Calculated properties

When ScInN2 (space group C2/m) is calculated with PBEsol, the a is 10.69 Å, the lattice constant b is 3.231 Å, the unit cell dimension c is 9.113 Å, the theoretical density is 6.590 g/cm^3, the average nearest-neighbor distance ⟨dNN⟩ is 2.239 Å and the lattice angle β of the conventional cell is 115.5 °.